Simulation summary

- SrCu9Ge4 (I4/mcm): r2SCAN meta-GGA modulus of rigidity (G) 59 GPa, Young's modulus of elasticity 152 GPa
- Sc5Ga2O2 (Imma): r2SCAN meta-GGA bulk modulus K 95 GPa
- cubic Rb2GeF6 (Fm-3m): a calculation of effective masses (r²SCAN on HSE06's structure, without spin-orbit coupling) splitting between the top two valence bands at the VBM 0.00 eV
- BaRhCd (C2/m): r2SCAN meta-GGA density 6.92 g/cc, energy above the convex hull of competing phases -3 meV atom⁻¹, cohesive energy (E_coh) 3.17 eV/atom, density of states at the Fermi level 0.41 per eV per atom
- La2Ni3ZnSi4 (P-4m2): r²SCAN with the coupling to phonons r2SCAN electronic specific heat coefficient γ, including any spin-orbit correction 12.59 mJ/(mol K²)
- 3R-TaS2 (R3m): vdW-DF-cx formation energy -1.13 eV/atom; vs measured: TaS2 (hexagonal): formation enthalpy -354 kJ/mol (298 K)
- Bi3InTa4O16 (P1): r2SCAN meta-GGA cell volume per atom 13.2 Å3/atom
- RbNaCd3O4 (Cm): r2SCAN meta-GGA computed E_g 0.87 eV
- Cu3Ta7O19 (P63/m): HSE06 hybrid DFT computed direct band gap 2.65 eV, computed band gap with SOC 2.45 eV
- LiSn4Se5 (C2/m): r²SCAN+rVV10 cell volume per atom 25.1 Å3/atom
- MnCo5Ga4(111) (P4/mmm): r2SCAN meta-GGA surface formation energy 1.87 J m-2
- Pt4Cu3Ge(116) (I4/mmm): r2SCAN meta-GGA surface formation energy 1.57 J m-2
- ordered BiOBr0.5Cl0.5 (P4/nmm): DD-r²SCANH with spin-orbit coupling computed E_g 3.29 eV
- Ti2CF (R-3m): r2SCAN meta-GGA bulk modulus K 133 GPa
- Li3CuFe2O6 (C2/m): r²SCAN+U formation energy -1.70 eV/atom
- Ga2SiO5 (Pnnm): r2SCAN meta-GGA fraction of the positive contribution to thermal expansion canceled by modes with negative Grüneisen parameters at room temperature (r2SCAN) 4 %, minimum principal CTE α_min at room temperature (r2SCAN) -1.7 10⁻⁶/K, highest linear thermal expansivity over all directions at room temperature from r2SCAN 16.2 10⁻⁶/K